- Hf3GaN (Cmcm), neutral Hf interstitial, 30-atom cell: PBEsol average DOS within approximately ±0.4 eV of the Fermi level 0.488 states/eV per atom
- Ta₃In (No. 223), Mg-for-In substitution (Mg_{In}), 1 out of 8: rev-vdW-DF2 average DOS within approximately ±0.4 eV of the Fermi level 1.235 states/eV per atom
- V₂Ru₅Ir (No. 38): r2SCAN average DOS within approximately ±0.4 eV of the Fermi level 1.091 states/eV per atom
- RuNi₄ (No. 87): PBEsol average DOS within approximately ±0.4 eV of the Fermi level 1.585 states/eV per atom
- TiPtCu₄ (No. 216): HSE06 average DOS within approximately ±0.4 eV of the Fermi level 0.314 states/eV per atom
- ordered Sn₀.₆Si₀.₄ (No. 44): r2SCAN average DOS within approximately ±0.4 eV of the Fermi level 0.069 states/eV per atom
- La₄Y₄Sn₃GeO₂ (No. 38): PBEsol average DOS within approximately ±0.4 eV of the Fermi level 0.786 states/eV per atom, mixing energy relative to La₂Y₂Sn₂O and La₂Y₂Ge₂O in the I4/mmm structure 6.158 meV/atom
- W₂Rh₉Zn (No. 123), Co-for-Rh substitution (Co_{Rh}) (site 4 of 4), doped with 11.1% cobalt: r2SCAN average DOS within approximately ±0.4 eV of the Fermi level 0.777 states/eV per atom
- Ca₂CuO₃ (No. 71), Y-for-Ca substitution (Y_{Ca}), doped with 25% yttrium: PBEsol average DOS within approximately ±0.4 eV of the Fermi level 0.234 states/eV per atom
- BaW₄O₁₂ (No. 229): GAM average DOS within approximately ±0.4 eV of the Fermi level 0.174 states/eV per atom
- ordered GeS₀.₅Se₁.₅ (No. 2): r²SCAN+D3(BJ) average DOS within approximately ±0.4 eV of the Fermi level 0.322 states/eV per atom
- Y₂Ni₂Te (No. 187), neutral Ni self-interstitial (Niᵢ), 35 atoms/cell: r2SCAN average DOS within approximately ±0.4 eV of the Fermi level 0.797 states/eV per atom